DFT results

We ran r2SCAN meta-GGA on the (001) surface of Ba2HgS3 (space group Pnma) and found that its γ_surf is 0.42 J/m^2.
We ran r2SCAN meta-GGA on B1 Fe2 Ni1(031) surface (space group No. 62) and found that its γ_surf is 2.49 J/m^2.
When Ge2 Hf2 Ta1(201) surface (space group No. 127) is calculated with r2SCAN meta-GGA, the γ_surf is 2.04 J/m^2.
We ran r2SCAN meta-GGA on B1 La1 Pt1 Rh3(10-11) surface (space group No. 191) and found that its γ_surf is 1.79 J/m^2.
When the (311) surface of MgCo2O4 (space group Fd-3m) (no spin) is calculated with r2SCAN meta-GGA, the γ_surf is 2.19 J/m^2.
We ran r2SCAN+rVV10 on the (111) surface of Sr2AuSb (space group Fm-3m) and found that its γ_surf is 0.65 J/m^2.
We ran r2SCAN meta-GGA on B1 Pd2 Sc1(10-10) surface (space group No. 180) and found that its γ_surf is 1.79 J/m^2.
When a (210)-oriented surface of Mg2GeO4 (magnesium orthogermanate) (space group No. 227) is calculated with r2SCAN meta-GGA, the γ_surf is 1.92 J/m^2.
We ran r2SCAN meta-GGA on Si4 Th3(101) surface (space group No. 71) and found that its γ_surf is 1.10 J/m^2.
When the (111) surface of MnB (space group Cmcm) is calculated with r2SCAN meta-GGA, the γ_surf is 2.39 J/m^2.
We ran r2SCAN meta-GGA on Ga4 Pd1 Ru3(110) surface (space group No. 123) and found that its γ_surf is 1.68 J/m^2.
We ran r2SCAN meta-GGA on the (11-2) surface of FeSiB (space group C2/m) and found that its γ_surf is 1.99 J/m^2.
We ran r2SCAN+rVV10 on Ba2 Cd1 S3(001) surface (space group No. 62) and found that its γ_surf is 0.59 J/m^2.
We ran r2SCAN meta-GGA on ω-tungsten diboride(20-23) surface and found that its γ_surf is 2.54 J/m^2.
When zirconium thallium carbide MAX phase(10-11) surface is calculated with r2SCAN meta-GGA, the γ_surf is 1.83 J/m^2.
When Cl2 I2 Pb1(210) surface (space group No. 15) is calculated with r2SCAN+rVV10 (remark: perhaps lowered by a distortion), the γ_surf is 0.14 J/m^2.
When K4 P2 Zn1(0001) surface (space group No. 166) is calculated with r2SCAN meta-GGA, the γ_surf is 0.19 J/m^2.
We ran r2SCAN meta-GGA on Al1 N3 Si1 Sr1(001) surface (space group No. 4) and found that its γ_surf is 1.45 J/m^2.
We ran r2SCAN meta-GGA on Au2 Ca1 Cd5(112) surface (space group No. 71) and found that its γ_surf is 0.69 J/m^2.
We ran r2SCAN+rVV10 on antifluorite lithium sulfide(111) surface (space group No. 225) and found that its γ_surf is 0.48 J/m^2.
We ran r2SCAN+rVV10 on the (001) surface of Al2VO5 (space group Cmcm) and found that its γ_surf is 1.22 J/m^2.
When Ca2 Mg1 O3(10-12) surface (space group No. 164) is calculated with r2SCAN meta-GGA, the γ_surf is 0.76 J/m^2.
When Dy1 Na1 O6 Ti2(121) surface (space group No. 44) is calculated with r2SCAN+U, the γ_surf is 1.20 J/m^2.
When the (130) surface of SiClF3 (space group Cmc21) is calculated with r2SCAN+rVV10, the γ_surf is 0.09 J/m^2.